Calculated properties

compound & theory & shortest distance across [Å] & interface dipole [eV] \\
\hline
Ag(110) on CuAlTe$_{2}$(110) & r2SCAN+rVV10 & 2.68 & -0.534 \\
CrB$_{4}$(101) on ZnAl$_{2}$O$_{4}$(100) & r2SCAN+rVV10 & 1.47 & -0.0428 \\